C in place of one Ta atom 2.2 Å below the Ta(110) surface (C relaxes off the site) was studied in r2SCAN+rVV10 on rescaled rev-vdW-DF2 geometries (remark: the same calculation in rev-vdW-DF2 missed its lab check on pure metals; metastable, as a structure with a displaced host atom lies over 1 eV lower), where its ΔE_f(C_Ta) vs. CH4(g) − 2 H2(g) and solid Ta equals 2.89 eV and its segregation energy relative to the equivalent site 4.6 Å below the surface (negative if this site is favored) equals -0.23 eV.